crystal; theory; remark; segregation energy from the same defect in bulk MoSi2 (negative if bound) [eV]
diffusion of the Mo vacancy along the (112)[1-10] symmetric tilt grain boundary in C11b MoSi2; RPBE; not checked against measurements; -0.87